Simulation summary

Compound, Symmetry, Case, Method, Hole effective mass (harmonic mean over directions) [m_0]
PbMgFeH6, F-43m, at 8 GPa, DFT-PBE, 1.361